Computed values

| Formula | Symmetry | Theory | Result |
|---|---|---|---|
| InSn | P4/mmm | r2SCAN | width of hyperbolic range 0.00 eV; mean interband ε2 from 800 to 2500 nm 55 |
| Cs4MnAs2S8 | P-1, triclinic | r2SCAN+rVV10 | formation energy -0.97 eV per atom |
| PdF5 | C2/c, monoclinic | HSE06 | calculated least direct gap 1.45 eV |
| Np2O2Cl5 | C2/m, monoclinic | r2SCAN+U | magnetisation 0.24 T; spin polarisation at Fermi level 100 % |
| NaCe3GeS7 | P63, hexagonal | r2SCAN | volume 22.7 Å³ per atom |
| CrMn2SbN | P4/mmm | r2SCAN | sizes of spin moments (with spin-orbit coupling, Cr) 2.89 μB; sizes of spin moments (with spin-orbit coupling, Mn) 3.54 μB |
| Mg2CuZn3 | R-3m, rhombohedral | r2SCAN | mean Bader basin volume (Mg) 6.4 Å³; mean Bader basin volume (Cu) 19.7 Å³; mean Bader basin volume (Zn) 19.9 Å³ |
| Cr4Mn | I4/m | r2SCAN | resistivity times mean free path along worst axis 21.3 ×10⁻¹⁶ Ω m² |
| CaZnGa2Al | I-4m2, tetragonal | r2SCAN | field gradient Vzz (Ca) 0.95 ×10²¹ V/m²; field gradient's asymmetry (Ca) 0.00; quadrupole coupling size (Ca) 0.935 MHz; highest NQR line (Ca) 0.200 MHz; field gradient Vzz (Zn) -2.61 ×10²¹ V/m²; field gradient's asymmetry (Zn) 0.00 |
| Cd2P2Se6 (cadmium phosphorus triselenide) | R-3, rhombohedral | r2SCAN+rVV10 | gap slope with pressure 76.2 meV/GPa; calculated gap slope with log volume -1.78 eV; calculated least direct gap slope with log volume -1.10 eV; hydrostatic bulk modulus 23.3 GPa |
| La2Cu2O5 | P42/m, tetragonal | HSE06 | calculated least direct gap 3.11 eV |
| K4Sn3Se8 | Ccce, orthorhombic | r2SCAN+rVV10 | mean Bader basin volume (K) 21.7 Å³; mean Bader basin volume (Sn) 20.4 Å³; mean Bader basin volume (Se) 38.6 Å³ |
| Sn3PS4F3 | R3, rhombohedral | r2SCAN | electron mass (in the ab plane) 2.3 m_e; electron mass (along c) 0.73 m_e |
| BaNiZn3 | Cmcm, orthorhombic | r2SCAN | interband ε2 (0.5 eV) 70; interband ε2 (0.75 eV) 47; interband ε2 (1 eV) 37; interband ε2 (1.25 eV) 32; interband ε2 (1.5 eV) 25; interband ε2 (2 eV) 17 |
| Y3SiN | Cmcm, orthorhombic | r2SCAN | resistivity times mean free path along worst axis 140 ×10⁻¹⁶ Ω m² |
| KAg3Se2 | C2/m | r2SCAN | electron mass (at 3° from c) 0.14 m_e; electron mass (along b) 0.18 m_e; electron mass (at 3° from the normal to the bc plane) 0.21 m_e |
| YMgAu2 | Fm-3m, cubic | r2SCAN | plasma frequency 6.74 eV; rms Fermi velocity 8.67 ×10⁵ m/s; resistivity times mean free path 9.71 ×10⁻¹⁶ Ω m² |
| Zr5In3 | Fmmm, orthorhombic | r2SCAN | magnetic moment 0.00 μB per atom |
| SrNi2Zn | R-3m, rhombohedral | r2SCAN | unscreened plasma energy of free electrons 4.71 eV; least unscreened plasma energy over polarisations 2.76 eV; lowest plasmon 6.09 eV; plasmonic quality −ε1/ε2 at 633 nm 0.11; sunlight absorbed by an opaque piece 43 %; daylight through a 10 nm film 31 % |
| Cs3GaSn4 | Pmmn, orthorhombic | r2SCAN | volume 42.7 Å³ per atom |
| BaPt2In2 | C2/c | r2SCAN | quadrupole coupling size (In) 373 MHz; highest NQR line (In) 59.1 MHz |
| Sr2In3Ge | Cm | r2SCAN | resistivity times mean free path along worst axis 42.0 ×10⁻¹⁶ Ω m² |
| KSnCl3 (potassium trichlorostannate) | Pnma, orthorhombic | r2SCAN+rVV10 | volume 27.5 Å³ per atom |
| Sc5Zr | Cm, monoclinic | r2SCAN | mean Bader basin volume (Sc) 19.8 Å³; mean Bader basin volume (Zr) 45.7 Å³ |
| Ti3ZnC | Cmcm, orthorhombic | r2SCAN | colour CIELAB (L*) 73; colour CIELAB (a*) 1; colour CIELAB (b*) 2; colour CIELAB (C*) 2 |
| LaZnGa | P63/mmc, hexagonal | r2SCAN | nearest neighbours (Zn–Ga) 2.59 Å; nearest neighbours (La–Zn) 3.28 Å |
| CaPTe3 | P21/c, monoclinic | r2SCAN+rVV10 | electron mass (along b) 0.67 m_e; electron mass (at 25° from [101]) 0.69 m_e; electron mass (at 8° from [10−1]) 1.8 m_e |
| AuSn4Se2S | P2/m, monoclinic | r2SCAN+rVV10 | permittivity at 633 nm (ε1) -3.7; permittivity at 633 nm (ε2) 23 |
| Ca5CuAu2 | Pbam | r2SCAN | mean Bader basin volume (Ca) 16.7 Å³; mean Bader basin volume (Cu) 45.3 Å³; mean Bader basin volume (Au) 47.3 Å³ |
| LuVF6 | C2/m, monoclinic | r2SCAN+U | electron density of states mass 3.8 m_e; effective density of conduction states at 300 K 1.9e+20 per cm³; distance to the next conduction band of its spin 2.09 eV; distance to the conduction bottom of the other spin 1.24 eV; hole mass 18 m_e; hole density of states mass 11 m_e |
| Ba6EuCl2F12 | P-6, hexagonal | r2SCAN shifted to the HSE06 gap | onset of direct absorption at 1 per μm 4.47 eV; calculated onset above band gap 1.16 eV; onset of direct absorption at 10 per μm 9.71 eV; direct absorption at 589 nm 0.00 per μm; efficiency of an ideal solar cell 0.5 μm thick by direct absorption 0.3 % |
| infinite-layer CaCuO2 | - | r2SCAN | volume 11.6 Å³ per atom |